First-principles data

Calculations on an O atom (bonded to 1 In and 3 Zn at 1.92 to 2.12 Å) in a-InGaZnO₄ (low density, 5.53 g/cc) (quenched structure 3, no defects) with LAK on r2SCAN geometries (remark: such values missed their lab check; a learned potential made the glass; the sign means little, as η is near 1) yield a C_Q(¹⁷O) of 1.39 MHz.